{"compound": "Zr3AlN", "space_group": "Cmcm", "system": "Hf substituting for Zr (14-fold site), 8.33% Hf", "method": "r2SCAN meta-GGA", "electronic density of states near the Fermi level (within about 0.4 eV) [states/eV per atom]": 0.542}
{"compound": "MgGeO3 ilmenite", "system": "Ge-site Ru (Ru_Ge), 1 in 8", "method": "r²SCAN-L", "remark": "doubtful: it includes the strain energy of another functional's geometry", "ΔE_sub [eV]": 2.49}